## rhombohedral Os3Se8 (R-3)
r²SCAN results
bulk modulus: 99 GPa

## rhombohedral In6MoO12 (R-3)
r²SCAN results
bulk modulus: 172 GPa